Computed values

[PBEsol] cubic AlP (No. 216), [110] tensile deformation with full transverse and shear relaxation (remark: the same calculation in r2SCAN missed its lab check): tensile σ_ideal (first true-stress peak) = 14.8 GPa
[r2SCAN] pristine fcc Cu, pulled normal to (1̄1̄5) at 0 K with the lateral lattice held and no shear, in its smallest cell, which allows no slip (remark: not checked against measurements): highest normal stress reached in ideal tensile deformation = 24.6 GPa
[RPBE] W (No. 229), ordered Ni-for-W substitution (1 per 16 W sites), neutral W₁₅Ni supercell, space group Pm-3m, uniaxial tension along [100], transverse stresses relaxed (remark: not checked against measurements; earlier instabilities weren't tested): tensile σ_ideal (first true-stress peak) = 22.0 GPa, critical engineering strain ε_c at peak tensile stress = 12.5 %, Δσ_ideal/σ_ideal(pure host) = -19.8 %
[r2SCAN] TiN (Fm-3m), ordered alloy with Si on 1 of 8 N sites, neutral Ti8N7Si cell of symmetry Fm-3m, in tension along [100], other stresses relaxed (remark: not checked against measurements; earlier instabilities weren't tested; the pure host has one before its peak): tensile σ_ideal (first true-stress peak) = 29.1 GPa, critical engineering strain ε_c at peak tensile stress = 15 %, Δσ_ideal/σ_ideal(pure host) = -8.4 %
[PBEsol] Mo (No. 229), ordered Ta-for-Mo substitution (1 per 16 Mo sites), neutral Mo₁₅Ta supercell, space group Pm-3m, uniaxial tension along [100], transverse stresses relaxed (remark: not checked against measurements; earlier instabilities weren't tested): tensile σ_ideal (first true-stress peak) = 29.9 GPa, critical engineering strain ε_c at peak tensile stress = 12.5 %